Computed values

compound & space group & functional & remark & result \\
\hline
Na4CuTeO6 & P2/c & r2SCAN & the magnetic order is undecided & net moment 0.08 μB/atom \\
LiMgVO4 & #63 & r2SCAN & - & shear modulus 61 GPa; Young's modulus 152 GPa \\